DFT results

- Mg3Pd(11-20) surface [P6_3/mmc, hexagonal], 9.2 Å film: DFT (PBEsol) (remark: doubtful) DOS within ~0.2 eV of E_F 0.516 states/eV per atom
- Y8Sn5Bi [I-4], neutral Sn vacancy (site 2 of 2), 28-atom cell: r2SCAN meta-GGA mean radial displacement of the defect's first coordination shell (positive outward) 0.023 Å, displacement d_max of the most displaced host atom 0.142 Å
- Rb3Ag3As2 [R-3m, rhombohedral]: WC (remark: doubtful) hole eff. mass (directional harmonic avg.) 0.697 m_0
- AgS2 [Fmmm, orthorhombic]: DFT-LDA DOS within ~0.2 eV of E_F 0.154 states/eV per atom
- Mg2GaBiO6 [R3, rhombohedral], neutral vacant bismuth site (Va(Bi)), 40-atom cell: vdW-DF2 cell spin magnetic moment 5 Bohr magnetons, maximum atom-resolved spin moment 0.743 Bohr magnetons
- TiTaWMo [F-43m, cubic], neutral vacant molybdenum site (Va(Mo)), 32-atom cell: DFT (PBEsol) DOS within ~0.4 eV of E_F 1.179 states/eV per atom
- TiBi2(101) surface [I4/mcm, tetragonal], 6.7 Å film: HSE06 hybrid DFT (remark: doubtful: it includes the strain energy of another functional's geometry) surface energy 0.73 J/m^2
- V2Mo3(10-11) surface [R-3m, rhombohedral], 7.2 Å film: r2SCAN meta-GGA electron work function 3.68 eV
- Nb4MoS10 [R3m, rhombohedral], neutral vacant niobium site (Va(Nb)) (site 3 of 4), 45-atom cell, from the pure elements: rVV10 formation enthalpy 5.00 eV
- MgY8S4(101) surface [I4/m, tetragonal], 7.3 Å film: SOGGA electron work function 3.05 eV
- rhombohedral In2O3, phosphorus-for-oxygen substitution (P(O)), 1 in 18: DFT (PBEsol) calculated HOMO-LUMO energy gap ΔE_HL 0.000 eV
- VNi6Si [P4/mmm, tetragonal], neutral nickel on the silicon site (Ni(Si)), 32-atom cell, from the pure elements: PET-OMat-S (machine-learned potential) formation enthalpy 1.58 eV
- Cd3Hg3Zn2Se8 [Cmm2], P substituting for Se (next to 2 Cd, 1 Hg and 1 Zn), 1 in 16: HSE06 hybrid DFT calculated largest spacing between adjacent energy levels near the Fermi level 0.900 eV, calculated HOMO-LUMO energy gap ΔE_HL 0.000 eV
- MgHfPt2Sb2(110) surface [I-42d, tetragonal], 6.7 Å film: SCAN+rVV10 (remark: doubtful: it includes the strain energy of another functional's geometry) surface energy 1.61 J/m^2
- Fe7PtNi6 [P4/mmm, tetragonal]: PBEsol+DMFT maximum dynamically screened moment of a d shell in the paramagnetic state 2.243 Bohr magnetons, largest instantaneous d-shell moment m_inst 2.602 Bohr magnetons
- Cu3Au-type TiPt3, iron-for-titanium substitution (Fe(Ti)), 1 in 8: optB88-vdW degree of spin polarisation around E_F -20.11 %, cell spin magnetic moment 4.422 Bohr magnetons, maximum atom-resolved spin moment 3.241 Bohr magnetons
- Ti2GaN [P6_3/mmc, hexagonal], tin-for-gallium substitution (Sn(Ga)), 1 in 8: PET-OMAD-S (machine-learned potential) substitutional energy 0.25 eV
- IrSnSe(100) surface [P2_1/c, monoclinic], 11.8 Å film: r2SCAN meta-GGA average nearest-neighbor distance ⟨d_NN⟩ 2.496 Å, film thickness (nucleus to nucleus) 9.713 Å, separation of the closest pair of atoms 2.409 Å
- Sr2SnO4 [Cmce, orthorhombic], rubidium-for-strontium substitution (Rb(Sr)), 1 in 8: DFT-LDA cell spin magnetic moment 1 Bohr magnetons, maximum atom-resolved spin moment 0.492 Bohr magnetons
- LaMn2GeSi(100) surface [I4mm, tetragonal], 8.0 Å film: r2SCAN meta-GGA DOS within ~0.2 eV of E_F 0.621 states/eV per atom, degree of spin polarisation around E_F -21.29 %, maximum atom-resolved spin moment 4.149 Bohr magnetons
- AgNiO2(001) surface [C2/c, monoclinic], 7.4 Å film: DFT-LDA magnetic moment 0.21 μB per atom
- PtCu5Zn6(001) surface [Immm, orthorhombic], 11.5 Å film: DFT (PBEsol) DOS within ~0.2 eV of E_F 0.351 states/eV per atom
- AuCuGa2O4(11-20) surface [P-6m2, hexagonal], 4.5 Å film: r2SCAN meta-GGA E_vac − E_VBM 4.88 eV
- RuAgO4 [C2/c, monoclinic], neutral vacant oxygen site (Va(O)) (site 2 of 2), 24-atom cell: TM DOS within ~0.4 eV of E_F 0.540 states/eV per atom